Crystal, Space group, System, Theory, Computed direct band gap [eV]
InGaPAs, Pmm2, -, r²SCAN, 0.788
trigonal magnesium iodide (MgI2), P3m1, "freestanding sheet, 2-layer", r2SCAN+D3(BJ)+SOC, 4.389